Calculated properties

Calculations on monoclinic AlGa2GdO6 in Cm with DFT (PBE) yield an avg. NN distance at the Gd site (6 neighbors) of 2.276 Å.